{"formula": "adsorbed NH3 + adsorbed O → adsorbed NH2 + adsorbed OH on Si-terminated Mo5Si3(110)", "xc": "harmonic transition-state theory on optB88-vdW//rev-vdW-DF2", "remark": "the same calculation in rev-vdW-DF2 missed its lab check on barriers; the barrier may be too low, as DFT didn't follow the whole path", "200 °C forward rate constant per site at unit coverages, log10(k/s⁻¹)": 3.3, "300 °C forward rate constant per site at unit coverages, log10(k/s⁻¹)": 4.8, "400 °C forward rate constant per site at unit coverages, log10(k/s⁻¹)": 5.8, "log10 of the site-normalized backward rate constant in s⁻¹ at unit coverages, 300 °C": 4.2}
{"formula": "fragmentation of surface-bound Nb(CH3)3Cl2 into Nb(CH3)2Cl2 and CH3 adsorbates on Si-terminated NbSi2(10-12) after preadsorption of 5.2 × 10¹⁴ I atoms/cm²", "case": "surface cell area 1.53 nm²", "xc": "harmonic transition-state theory on optB88-vdW//rev-vdW-DF2", "remark": "the same calculation in rev-vdW-DF2 missed its lab check on clean surfaces' barriers; the layer rearranges into a higher form than its reference, and a lower one may exist; may be too fast, as any rise to the separated fragments isn't counted", "log₁₀ of the forward rate constant k_f (s⁻¹) at 200 °C": -18.5, "log₁₀ of the forward rate constant k_f (s⁻¹) at 300 °C": -13.9, "log₁₀ of the forward rate constant k_f (s⁻¹) at 400 °C": -10.6, "log10 of the reactive sticking probability at 300 °C, assuming no blocking by the layer": -23.7}
{"formula": "elementary step CH3NCH2* + * → CH3NCH* + H* on Ni2Al3(10-11) with Al termination", "xc": "harmonic transition-state theory on optB88-vdW//rev-vdW-DF2", "remark": "the same calculation in rev-vdW-DF2 missed its lab check on barriers", "log₁₀ of the forward rate constant k_f (s⁻¹) at 200 °C": 7.7, "log₁₀ of the forward rate constant k_f (s⁻¹) at 300 °C": 8.8, "log₁₀ of the forward rate constant k_f (s⁻¹) at 400 °C": 9.5, "log10 of the site-normalized backward rate constant in s⁻¹ at unit coverages, 300 °C": 6.1, "base-10 logarithm of the reactive sticking coefficient at 300 °C": 0.0}
{"formula": "MoOCl3* → MoOCl2* + Cl* on Mo(110) already carrying 7.1 × 10¹⁴ CH3/cm²", "case": "surface cell area 1.12 nm²", "xc": "harmonic transition-state theory on RPBE//rev-vdW-DF2", "remark": "the layer rearranges into a higher form than its reference, and a lower one may exist; the barrier may be too high, as the path starts above the reactants' lowest state; the saddle has no imaginary mode on a rigid slab; an earlier saddle may be higher; may be too fast, as any rise to the separated fragments isn't counted", "log₁₀ of the forward rate constant k_f (s⁻¹) at 200 °C": -0.1, "log₁₀ of the forward rate constant k_f (s⁻¹) at 300 °C": 2.2, "log₁₀ of the forward rate constant k_f (s⁻¹) at 400 °C": 3.7}
{"formula": "the reaction CH3CH2OH* → CH2CH2OH* + H* on Ir(111) precovered with 1.9 (MeCp) per nm²", "case": "1.61 nm² cell", "xc": "harmonic transition-state theory on rev-vdW-DF2", "remark": "this method missed its lab check on clean surfaces' barriers", "log₁₀ of the forward rate constant k_f (s⁻¹) at 200 °C": 4.2, "log₁₀ of the forward rate constant k_f (s⁻¹) at 300 °C": 5.5, "log₁₀ of the forward rate constant k_f (s⁻¹) at 400 °C": 6.4, "log10 of the site-normalized backward rate constant in s⁻¹ at unit coverages, 300 °C": 5.1}
{"formula": "reaction Cu(iPr-amd)* → Cu* + iPr-amd* on Al-terminated θ-CuAl2(001) precovered with 1.1 iPr-amd per nm²", "case": "1.83 nm² cell, iPr-amd: N,N'-diisopropylacetamidinate", "xc": "harmonic transition-state theory on r2SCAN+rVV10//rev-vdW-DF2", "remark": "the same calculation in rev-vdW-DF2 missed its lab check on clean surfaces' barriers; the barrier may be too high, as the path starts above the reactants' lowest state; the saddle has no imaginary mode on a rigid slab; the surface itself rearranges; the layer rearranges into a higher form than its reference, and a lower one may exist; may be too fast, as any rise to the separated fragments isn't counted", "log₁₀ of the forward rate constant k_f (s⁻¹) at 200 °C": 1.1, "log₁₀ of the forward rate constant k_f (s⁻¹) at 300 °C": 3.2, "log₁₀ of the forward rate constant k_f (s⁻¹) at 400 °C": 4.8, "log10 of the reactive sticking probability at 300 °C, assuming no blocking by the layer": 0.0}
{"formula": "decomposition of surface-bound N2O to surface-bound NO and N on Rh(111) with 6.0 coadsorbed Cl atoms per nm²", "case": "surface cell area 1.01 nm²", "xc": "harmonic transition-state theory on rev-vdW-DF2", "remark": "this method missed its lab check on clean surfaces' barriers; the barrier may be too high, as the path starts above the reactants' lowest state", "log₁₀ of the forward rate constant k_f (s⁻¹) at 200 °C": 5.6, "log₁₀ of the forward rate constant k_f (s⁻¹) at 300 °C": 6.7, "log₁₀ of the forward rate constant k_f (s⁻¹) at 400 °C": 7.5, "log10 of the site-normalized backward rate constant in s⁻¹ at unit coverages, 300 °C": -0.7, "log10 of the reactive sticking probability at 300 °C, assuming no blocking by the layer": -4.4}
{"formula": "bond cleavage in SiH3CH3* yielding CH3* and SiH3* on a hexagonal MoSi2(10-11) surface terminated by Si atoms", "xc": "harmonic transition-state theory on rev-vdW-DF2", "remark": "this method missed its lab check on barriers", "log₁₀ of the forward rate constant k_f (s⁻¹) at 200 °C": -6.3, "log₁₀ of the forward rate constant k_f (s⁻¹) at 300 °C": -3.3, "log₁₀ of the forward rate constant k_f (s⁻¹) at 400 °C": -1.1, "log10 of the site-normalized backward rate constant in s⁻¹ at unit coverages, 300 °C": -8.3, "base-10 logarithm of the reactive sticking coefficient at 300 °C": -15.4}
{"formula": "surface step Al(CH3)2Cl* + NiCl2* → Al(CH3)2Cl2* + NiCl* on the Al/Ni-terminated (110) face of NiAl", "xc": "harmonic transition-state theory on r2SCAN+rVV10//rev-vdW-DF2", "remark": "the same calculation in rev-vdW-DF2 missed its lab check on barriers; further bonds break past the saddle", "200 °C forward rate constant per site at unit coverages, log10(k/s⁻¹)": 8.6, "300 °C forward rate constant per site at unit coverages, log10(k/s⁻¹)": 9.2, "400 °C forward rate constant per site at unit coverages, log10(k/s⁻¹)": 9.7, "log10 of the site-normalized backward rate constant in s⁻¹ at unit coverages, 300 °C": 11.8}
{"formula": "fragmentation of adsorbed Si3H8 into adsorbed SiH3SiHSiH3 and one hydrogen adatom on the Si-terminated (112) face of tetragonal WSi2 with silicon predeposited at an areal density of 9.6 atoms/nm²", "case": "surface cell area 1.24 nm²", "xc": "harmonic transition-state theory on RPBE//rev-vdW-DF2", "remark": "the reactant is unbound in this method, so this means little", "log₁₀ of the forward rate constant k_f (s⁻¹) at 200 °C": 7.5, "log₁₀ of the forward rate constant k_f (s⁻¹) at 300 °C": 8.2, "log₁₀ of the forward rate constant k_f (s⁻¹) at 400 °C": 8.8}
{"formula": "reaction H2* + Cl* → HCl* + H* on Al-terminated RuAl(100) precovered with 5.6 Cl per nm²", "case": "surface cell area 1.07 nm²", "xc": "harmonic transition-state theory on rev-vdW-DF2", "remark": "this method missed its lab check on clean surfaces' barriers; the search may have missed a lower arrangement of the layer", "200 °C forward rate constant per site at unit coverages, log10(k/s⁻¹)": 1.0, "300 °C forward rate constant per site at unit coverages, log10(k/s⁻¹)": 3.0, "400 °C forward rate constant per site at unit coverages, log10(k/s⁻¹)": 4.4}
{"formula": "(CH3)2NNH2(a) → N(CH3)2(a) + NH2(a) on Ru(0001) precovered with 2.9 × 10¹⁴ PF3/cm²", "case": "surface cell area 1.02 nm²", "xc": "harmonic transition-state theory on RPBE//rev-vdW-DF2", "remark": "may be too fast, as any rise to the separated fragments isn't counted", "log₁₀ of the forward rate constant k_f (s⁻¹) at 200 °C": 9.1, "log₁₀ of the forward rate constant k_f (s⁻¹) at 300 °C": 9.9, "log₁₀ of the forward rate constant k_f (s⁻¹) at 400 °C": 10.4}
{"formula": "AlBrCl* → AlBr* + Cl* on the Al-terminated D0₂₃ ZrAl3(110) surface", "xc": "harmonic transition-state theory on r2SCAN+rVV10//rev-vdW-DF2", "remark": "the same calculation in rev-vdW-DF2 missed its lab check on barriers", "log₁₀ of the forward rate constant k_f (s⁻¹) at 200 °C": 9.2, "log₁₀ of the forward rate constant k_f (s⁻¹) at 300 °C": 9.8, "log₁₀ of the forward rate constant k_f (s⁻¹) at 400 °C": 10.2, "log10 of the site-normalized backward rate constant in s⁻¹ at unit coverages, 300 °C": 10.2}
{"formula": "dissociation of adsorbed SiFN(CH3)2 into adsorbed N(CH3)2 and SiF on Si/Ti-terminated C54-TiSi2(131) (axis setting a < b < c)", "xc": "harmonic transition-state theory on rev-vdW-DF2", "remark": "this method missed its lab check on barriers", "log₁₀ of the forward rate constant k_f (s⁻¹) at 200 °C": 9.4, "log₁₀ of the forward rate constant k_f (s⁻¹) at 300 °C": 10.1, "log₁₀ of the forward rate constant k_f (s⁻¹) at 400 °C": 10.6, "log10 of the site-normalized backward rate constant in s⁻¹ at unit coverages, 300 °C": 11.1}
{"formula": "EtCp–SiH3 bond breaking, cyclo[C(CH2CH3)(SiH3)CHCHCHCH]* → (EtCp)* + SiH3*, on Ni/Si-terminated NiSi (010) (lattice parameters b < a < c)", "xc": "harmonic transition-state theory on rev-vdW-DF2", "remark": "this method missed its lab check on barriers", "log₁₀ of the forward rate constant k_f (s⁻¹) at 200 °C": 0.0, "log₁₀ of the forward rate constant k_f (s⁻¹) at 300 °C": 2.4, "log₁₀ of the forward rate constant k_f (s⁻¹) at 400 °C": 4.1, "base-10 logarithm of the reactive sticking coefficient at 300 °C": 0.0}
{"formula": "elementary step Ni(CH2CHCH2)2* → Ni(CH2CHCH2)(CH2CHCH)* + H* on the Si termination of NiSi2(111) at 15.6 nm⁻² Ni precoverage", "case": "surface cell area 1.15 nm²", "xc": "harmonic transition-state theory on r2SCAN+rVV10//rev-vdW-DF2", "remark": "the same calculation in rev-vdW-DF2 missed its lab check on clean surfaces' barriers; an adsorbed state may be short-lived; the barrier may be too low, as DFT didn't follow the whole path; may be too fast, as any rise to the separated fragments isn't counted", "log₁₀ of the forward rate constant k_f (s⁻¹) at 200 °C": 8.8, "log₁₀ of the forward rate constant k_f (s⁻¹) at 300 °C": 9.5, "log₁₀ of the forward rate constant k_f (s⁻¹) at 400 °C": 10.0}
{"formula": "surface reaction WCl5(ads) + AlH3Cl(ads) → WHCl5(ads) + AlH2Cl(ads) on W(110)", "xc": "harmonic transition-state theory on RPBE//rev-vdW-DF2", "remark": "the path's real top is probably higher; only an estimate, as no saddle converged", "200 °C forward rate constant per site at unit coverages, log10(k/s⁻¹)": 1.3, "300 °C forward rate constant per site at unit coverages, log10(k/s⁻¹)": 3.4, "400 °C forward rate constant per site at unit coverages, log10(k/s⁻¹)": 4.7}
{"formula": "reaction AlH3(N(CH3)3)* → AlH3* + N(CH3)3* on Al-terminated γ-TiAl(110) precovered with 7.3 Br per nm²", "case": "surface cell area 1.37 nm²", "xc": "harmonic transition-state theory on RPBE//rev-vdW-DF2", "remark": "the surface itself rearranges; the layer rearranges into a lower form than its reference; an adsorbed state may be short-lived; it may split as it lands; the layer has a lower arrangement that the search missed; the barrier may be too high, as the path starts above the reactants' lowest state; the saddle has no imaginary mode on a rigid slab; counts from the reactant's rearranged layer; the top may be too high, as its layer is in a higher form than the reactant's; may include a further rebuilding of the surface; may be too fast, as any rise to the separated fragments isn't counted", "log₁₀ of the forward rate constant k_f (s⁻¹) at 200 °C": 2.5, "log₁₀ of the forward rate constant k_f (s⁻¹) at 300 °C": 4.4, "log₁₀ of the forward rate constant k_f (s⁻¹) at 400 °C": 5.7}
{"formula": "surface reaction RhF6* → RhF5* + F* over MnP-structured RhSi(011), Si-terminated, axes b < a < c, with a preadsorbed Rh density of 20.2 per nm²", "case": "surface cell area 1.58 nm²", "xc": "harmonic transition-state theory on optB88-vdW//rev-vdW-DF2", "remark": "the same calculation in rev-vdW-DF2 missed its lab check on clean surfaces' barriers; an adsorbed state may be short-lived; may be too fast, as any rise to the separated fragments isn't counted", "log₁₀ of the forward rate constant k_f (s⁻¹) at 200 °C": 9.2, "log₁₀ of the forward rate constant k_f (s⁻¹) at 300 °C": 9.8, "log₁₀ of the forward rate constant k_f (s⁻¹) at 400 °C": 10.3}
{"formula": "the reaction Al(CH3)2Cl* → Al(CH3)Cl* + CH3* on Al/Sc-terminated Al3Sc(111) precovered with 2.5 acac per nm²", "case": "2.03 nm² cell, acac: acetylacetonate", "xc": "harmonic transition-state theory on RPBE//rev-vdW-DF2", "remark": "the barrier may be too high, as the path starts above the reactants' lowest state; may be too fast, as any rise to the separated fragments isn't counted", "log₁₀ of the forward rate constant k_f (s⁻¹) at 200 °C": 0.6, "log₁₀ of the forward rate constant k_f (s⁻¹) at 300 °C": 2.7, "log₁₀ of the forward rate constant k_f (s⁻¹) at 400 °C": 4.2, "log10 of the reactive sticking probability at 300 °C, assuming no blocking by the layer": -8.7}
{"formula": "surface step HfI4* + SiI3* → HfI3* + SiI4* at the Si-terminated (210) surface of HfSi (axes b < c < a)", "xc": "harmonic transition-state theory on RPBE//rev-vdW-DF2", "remark": "an adsorbate has partly split; close to its periodic image, so may depend on the cell's size; the barrier may be too low, as DFT didn't follow the whole path; a much lower path may exist", "200 °C forward rate constant per site at unit coverages, log10(k/s⁻¹)": -0.9, "300 °C forward rate constant per site at unit coverages, log10(k/s⁻¹)": 1.4, "400 °C forward rate constant per site at unit coverages, log10(k/s⁻¹)": 2.9}
{"formula": "the reaction Al(CH3)* → Al* + CH3* on Pt(111)", "xc": "harmonic transition-state theory on rev-vdW-DF2", "remark": "this method missed its lab check on barriers; a much lower path may exist", "log₁₀ of the forward rate constant k_f (s⁻¹) at 200 °C": 0.0, "log₁₀ of the forward rate constant k_f (s⁻¹) at 300 °C": 2.0, "log₁₀ of the forward rate constant k_f (s⁻¹) at 400 °C": 3.5, "log10 of the site-normalized backward rate constant in s⁻¹ at unit coverages, 300 °C": 7.4}
{"formula": "reaction Hf(N(CH3)2)3(Cp)* → Hf(cyclo[CCHCHCHCH])(N(CH3)2)3* + H* on Hf/N-terminated HfN(100)", "xc": "harmonic transition-state theory on r2SCAN+rVV10//rev-vdW-DF2", "remark": "the same calculation in rev-vdW-DF2 missed its lab check on barriers", "log₁₀ of the forward rate constant k_f (s⁻¹) at 200 °C": 7.7, "log₁₀ of the forward rate constant k_f (s⁻¹) at 300 °C": 8.7, "log₁₀ of the forward rate constant k_f (s⁻¹) at 400 °C": 9.3, "base-10 logarithm of the reactive sticking coefficient at 300 °C": 0.0}
{"formula": "surface reaction CO2(ads) → CO(ads) + O(ads) on ScSi(010) with mixed Sc/Si termination (c < a < b)", "xc": "harmonic transition-state theory on r2SCAN+rVV10//rev-vdW-DF2", "remark": "the same calculation in rev-vdW-DF2 missed its lab check on barriers; the saddle has no imaginary mode on a rigid slab", "log₁₀ of the forward rate constant k_f (s⁻¹) at 200 °C": 3.7, "log₁₀ of the forward rate constant k_f (s⁻¹) at 300 °C": 5.4, "log₁₀ of the forward rate constant k_f (s⁻¹) at 400 °C": 6.5, "log10 of the site-normalized backward rate constant in s⁻¹ at unit coverages, 300 °C": 3.6, "base-10 logarithm of the reactive sticking coefficient at 300 °C": 0.0}
{"formula": "elementary reaction AlCpCl2* → AlCl2* + (Cp)* at the Al/Ir-terminated (110) face of IrAl", "xc": "harmonic transition-state theory on optB88-vdW//rev-vdW-DF2", "remark": "the same calculation in rev-vdW-DF2 missed its lab check on barriers; an adsorbate's ring lies on the surface, and has nearly left its metal", "log₁₀ of the forward rate constant k_f (s⁻¹) at 200 °C": 6.2, "log₁₀ of the forward rate constant k_f (s⁻¹) at 300 °C": 7.7, "log₁₀ of the forward rate constant k_f (s⁻¹) at 400 °C": 8.8}
{"formula": "reaction Ta((CH3)3CN)(N(CH3)2)(NH)* + H* → Ta((CH3)3CN)(NH)* + HN(CH3)2* on N-terminated ε-TaN(10-11)", "xc": "harmonic transition-state theory on r2SCAN+rVV10//rev-vdW-DF2", "remark": "the same calculation in rev-vdW-DF2 missed its lab check on barriers; the saddle is only one stage's, and another may be higher; DFT didn't follow the whole path", "200 °C forward rate constant per site at unit coverages, log10(k/s⁻¹)": -15.2, "300 °C forward rate constant per site at unit coverages, log10(k/s⁻¹)": -10.2, "400 °C forward rate constant per site at unit coverages, log10(k/s⁻¹)": -6.7, "log10 of the site-normalized backward rate constant in s⁻¹ at unit coverages, 300 °C": 2.2}
{"formula": "dissociation of SiH3N(C(CH3)(NCH(CH3)2))(CH(CH3)2)* into iPr-amd* and SiH3* on the Cu(111) surface", "case": "iPr-amd: N,N'-diisopropylacetamidinate", "xc": "harmonic transition-state theory on rev-vdW-DF2", "remark": "this method missed its lab check on barriers; a lower, chelated state may have been missed", "log₁₀ of the forward rate constant k_f (s⁻¹) at 200 °C": 7.5, "log₁₀ of the forward rate constant k_f (s⁻¹) at 300 °C": 8.4, "log₁₀ of the forward rate constant k_f (s⁻¹) at 400 °C": 9.0}
{"formula": "elementary step AlCl3* → AlCl2* + Cl* on the Al/Cu-terminated η2-CuAl(001) surface, with cell axes ordered b < c < a", "xc": "harmonic transition-state theory on rev-vdW-DF2", "remark": "this method missed its lab check on barriers", "log₁₀ of the forward rate constant k_f (s⁻¹) at 200 °C": 7.0, "log₁₀ of the forward rate constant k_f (s⁻¹) at 300 °C": 8.0, "log₁₀ of the forward rate constant k_f (s⁻¹) at 400 °C": 8.7, "log10 of the site-normalized backward rate constant in s⁻¹ at unit coverages, 300 °C": 9.0, "base-10 logarithm of the reactive sticking coefficient at 300 °C": 0.0}
{"formula": "the reaction Co(EtCp)2* → Co(cyclo[C(CHCH3)CHCHCHCH])(EtCp)* + H* on Si-terminated CoSi2(111) precovered with 2.0 (EtCp) per nm²", "case": "1.49 nm² cell", "xc": "harmonic transition-state theory on RPBE//rev-vdW-DF2", "remark": "the layer rearranges into a higher form than its reference, and a lower one may exist; the search may have missed a lower arrangement of the layer; may be too fast, as any rise to the separated fragments isn't counted; the reactant is unbound in this method, so this means little", "log₁₀ of the forward rate constant k_f (s⁻¹) at 200 °C": -12.7, "log₁₀ of the forward rate constant k_f (s⁻¹) at 300 °C": -8.3, "log₁₀ of the forward rate constant k_f (s⁻¹) at 400 °C": -5.2}
{"formula": "reaction Rh(C2H4)2* → Rh(C2H4)* + C2H4* on Al/Rh-terminated RhAl(110) precovered with 5.9 AlCl per nm²", "case": "surface cell area 1.01 nm²", "xc": "harmonic transition-state theory on r2SCAN+rVV10//rev-vdW-DF2", "remark": "the same calculation in rev-vdW-DF2 missed its lab check on clean surfaces' barriers; the barrier may be too high, as the path starts above the reactants' lowest state; the layer rearranges into a higher form than its reference, and a lower one may exist; the barrier may be too low, as DFT didn't follow the whole path", "log₁₀ of the forward rate constant k_f (s⁻¹) at 200 °C": -16.4, "log₁₀ of the forward rate constant k_f (s⁻¹) at 300 °C": -11.2, "log₁₀ of the forward rate constant k_f (s⁻¹) at 400 °C": -7.5}
{"formula": "elementary step SiH2I2* → SiHI2* + H* on the Si termination of Mo3Si(110) at 8.9 nm⁻² Cl precoverage", "case": "surface cell area 1.35 nm²", "xc": "harmonic transition-state theory on rev-vdW-DF2", "remark": "this method missed its lab check on clean surfaces' barriers; it may split as it lands; the barrier may be too high, as the path starts above the reactants' lowest state; the surface itself rearranges; the layer rearranges into a higher form than its reference, and a lower one may exist", "log₁₀ of the forward rate constant k_f (s⁻¹) at 200 °C": -13.8, "log₁₀ of the forward rate constant k_f (s⁻¹) at 300 °C": -9.4, "log₁₀ of the forward rate constant k_f (s⁻¹) at 400 °C": -6.2}